crystal & symmetry & case & theory & remark & result \\
\hline
tetragonal Ag2Cu2Al3 & I4mm & +1% biaxial strain in the (001) plane, other dimensions held & r2SCAN & - & electronic density of states near the Fermi level (within about 0.2 eV) 0.199 states/eV per atom; E_strained − E_unstrained 2.090 meV atom⁻¹; avg. in-plane stress (+ = tension) 2.333 GPa \\
monoclinic Ag2CuSn & P2_1/m & +2.4% biaxial strain in the (001) plane & PBEsol & doubtful: the k-mesh, or the interpolation on it, may be too coarse & electronic density of states near the Fermi level (within about 0.2 eV) 0.275 states/eV per atom \\
rhombohedral Si2CGe & R3m & -0.75% uniaxial strain along [11-20] & revPBE & - & electronic density of states near the Fermi level (within about 0.2 eV) 0.211 states/eV per atom \\
rhombohedral CSi7 & R3 & -0.5% uniaxial strain along [11-20] & PBEsol & - & electronic density of states near the Fermi level (within about 0.2 eV) 0.145 states/eV per atom; E_strained − E_unstrained 0.199 meV atom⁻¹; axial stress under uniaxial loading (tensile positive) -0.809 GPa \\
rhombohedral Sc2TeSe & R-3m & on the lattice of Bi2TeSe & r2SCAN & - & electronic density of states near the Fermi level (within about 0.2 eV) 0.976 states/eV per atom \\
orthorhombic Ti5Nb & Pmmm & - & r2SCAN & - & electronic density of states near the Fermi level (within about 0.2 eV) 1.558 states/eV per atom \\
Heusler MnRu2Si & - & +3% biaxial strain in the (001) plane & r2SCAN & - & electronic density of states near the Fermi level (within about 0.2 eV) 0.548 states/eV per atom; mean magnitude of the group velocity on the Fermi surface 3.771 10⁵ m/s; spin polarization P close to the Fermi level 86.21 %; highest spin moment of any atom 3.452 Bohr magnetons \\
SnTiC2 & R-3m & - & WC & - & electronic density of states near the Fermi level (within about 0.2 eV) 0.213 states/eV per atom; mean magnitude of the group velocity on the Fermi surface 5.102 10⁵ m/s \\
rhombohedral Ti2Mo2C3 & R3m & - & PBE & - & electronic density of states near the Fermi level (within about 0.2 eV) 0.538 states/eV per atom \\
monoclinic BaNi2As2 & C2/m & -2% biaxial strain in the (001) plane & LDA & - & electronic density of states near the Fermi level (within about 0.2 eV) 0.724 states/eV per atom \\
NiSi2 & I4/mcm & +2.4% biaxial strain in the (001) plane, other dimensions held & PBEsol & - & electronic density of states near the Fermi level (within about 0.2 eV) 0.350 states/eV per atom; E_strained − E_unstrained 17.88 meV atom⁻¹; avg. in-plane stress (+ = tension) 9.274 GPa \\
monoclinic Ti3MoSi3Ge & Pm & +1.5% biaxial strain in the (001) plane & PBE & - & electronic density of states near the Fermi level (within about 0.2 eV) 0.659 states/eV per atom; E_strained − E_unstrained 5.037 meV atom⁻¹; avg. in-plane stress (+ = tension) 3.467 GPa \\
MgCuO2 & P-6m2 & - & revPBE & - & electronic density of states near the Fermi level (within about 0.2 eV) 0.442 states/eV per atom; mean magnitude of the group velocity on the Fermi surface 2.952 10⁵ m/s \\
CoPt2NiSi4 & Pm & +1.5% biaxial strain in the (001) plane & PBE & - & electronic density of states near the Fermi level (within about 0.2 eV) 0.275 states/eV per atom; E_strained − E_unstrained 5.573 meV atom⁻¹; avg. in-plane stress (+ = tension) 4.305 GPa \\
trigonal Sn5Si3 & P3m1 & - & PBE+SOC & - & electronic density of states near the Fermi level (within about 0.2 eV) 0.161 states/eV per atom \\
β1-V2H & - & +3% biaxial strain in the (001) plane & PBE+rVV10L & - & electronic density of states near the Fermi level (within about 0.2 eV) 0.671 states/eV per atom; mean magnitude of the group velocity on the Fermi surface 3.542 10⁵ m/s \\
hexagonal RuIr & P-6m2 & -1% biaxial strain in the (10-10) plane & SCAN & - & electronic density of states near the Fermi level (within about 0.2 eV) 0.763 states/eV per atom; mean magnitude of the group velocity on the Fermi surface 6.161 10⁵ m/s \\
trigonal HfMoN2 & P-3m1 & - & r²SCAN+rVV10 & - & electronic density of states near the Fermi level (within about 0.2 eV) 0.272 states/eV per atom \\
tetragonal AgIn & P4/mmm & +1.2% biaxial strain in the (001) plane & PW91 & - & electronic density of states near the Fermi level (within about 0.2 eV) 0.339 states/eV per atom; mean magnitude of the group velocity on the Fermi surface 11.69 10⁵ m/s \\
cubic Ir4Mn3Al & Im-3m & - & optB88-vdW & - & electronic density of states near the Fermi level (within about 0.2 eV) 0.684 states/eV per atom; spin polarization P close to the Fermi level 90.21 %; highest spin moment of any atom 3.364 Bohr magnetons \\
tetragonal Hf2Ti2VN5 & I4/mmm & at 16 GPa & PBE & - & electronic density of states near the Fermi level (within about 0.2 eV) 0.451 states/eV per atom \\
tetragonal Al2O2Te & I4/mmm & - & vdW-DF-cx & - & electronic density of states near the Fermi level (within about 0.2 eV) 0.305 states/eV per atom \\
tetragonal TiNbO4 & I-4m2 & +1.6% uniaxial strain along [110], other dimensions held & TPSS & - & electronic density of states near the Fermi level (within about 0.2 eV) 0.505 states/eV per atom; spin polarization P close to the Fermi level 74.29 %; highest spin moment of any atom 0.483 Bohr magnetons \\
TaOTe & Cmmm & - & LAK & - & electronic density of states near the Fermi level (within about 0.2 eV) 0.533 states/eV per atom \\